DFT results

MnZnTe2 (R-3m) by MACE-MPA-0 (machine-learned potential) → incompressibility 50 GPa
Heusler Ni2MgSn by PBEsol → incompressibility 129 GPa